Computed values

TASK on r2SCAN geometries gives cubic SrTiO3 (Pm-3m) with Sn on 3.7% of the Ti sites (6.2×10²⁰ cm⁻³) (periodic array of neutral dopants, at the undoped r2SCAN lattice, no spin-orbit coupling) (remark: not checked against measurements; forms that distort the whole host were lower) a no. of free carriers per dopant (host conduction or valence band) of 0.00.
r2SCAN+rVV10 gives perovskite-phase BaTiO3 with La occupying 3 of the Ba sites and Al occupying 3 of the Ti sites in 8 formula units (one quasi-random cell, stress-free, space group Cm) (remark: not checked against measurements) a theoretical band-gap energy of 2.10 eV.
DLPNO-CCSD(T)/CBS//B3LYP-D4 plus ωB97M-V/SMD solvation gives the aqueous-phase reaction between SiH2(CH3)2 and H2O2 forming SiH(OH)(CH3)2 and H2O (undissociated molecules at 1 mol/L in pure water, no explicit solvent) (remark: checked against only a few measurements) a ΔG at 25 °C of -441.8 kJ/mol.
r²SCAN predicts that a Ga substitutional on Si neighboring a vanadium substitutional on Si in 4H-silicon carbide (4H polytype, charge 0, on the Si site with 4 C at 1.89 to 1.90 Å and the Si site with 4 C at 1.88 to 1.89 Å) (remark: such values missed their lab check) has a Si 2p BE(defective) − BE(pristine), initial state only, 2-atom mean for the lower-valued of 2 kinds of site at 4.1 Å from the defect centre of -0.18 eV, an average initial-state Si 2p core-level shift (CLS, binding-energy scale) from pristine bulk for 2 atoms in the shell 4.1 Å from the defect center, higher in value of the shell's 2 environments of 0.18 eV, a C 1s binding energy shift relative to defect-free bulk in the initial-state approximation (single atom 4.5 Å from the defect centre) of 0.20 eV and a Si 2p binding energy shift relative to defect-free bulk in the initial-state approximation (single atom 4.6 Å from the defect centre) of 0.16 eV.
r2SCAN with HSE06 band edges gives Cu on Si's site in Si2CN4 in Aea2 (remark: less sure for a partly filled d or f shell; the host's gap may be too narrow; this method missed its lab check) a double acceptor level (-/2-) above Ev of 2.65 eV and a double acceptor level (-/2-) below Ec of 3.13 eV.
PBEsol on HSE06 geometries gives the W–vacancy complex (W_Hf–Va_Hf) in m-hafnia (charge -1, spin 1/2, about C1 symmetry, nucleus: O with 4 Hf at 2.12 to 2.25 Å, 2.74 Å from the atom with the most spin) (remark: this charge is never the stable one) an isotropic hyperfine parameter a for ¹⁷O of -2.02 MHz, an anisotropic part b of the ¹⁷O hyperfine interaction (A∥ = a_iso + 2b) of -3.96 MHz, a ¹⁷O quadrupole coupling constant of -0.57 MHz and a net unpaired spin inside the atomic Voronoi polyhedron of 0.023 electrons.
r2SCAN+rVV10 gives the reaction O-Ti(OiPr)3* + H2O → O-Ti(OH)(OiPr)2* + iPrOH (co-reactant's ligand exchange; following O-H* + Ti(OiPr)4 → O-Ti(OiPr)3* + iPrOH; the grafted Ti is bonded to two O of the surface) on hydroxylated monoclinic ZrO2(-111), with 4.5 bridging OH per nm² (1.33 nm² cell) (remark: not checked against measurements) an adsorption energy prior to reaction (negative values indicate binding) of -0.61 eV, a reaction energy from separated reactants to separated products of 0.29 eV, a net energy change from isolated reactants to isolated products at the most favorable site examined of 0.19 eV, a relative energy of the adsorbed product state before desorption (separated reactants = 0) of 0.05 eV and a desorption energy of the gas-phase product of 0.23 eV.
r²SCAN gives a free-standing 2.95 nm thick (110) film of tungsten disilicide in #139 (13 atomic layers) (remark: this method missed its lab check on elements' work functions) a workfunction ϕ of 4.20 eV.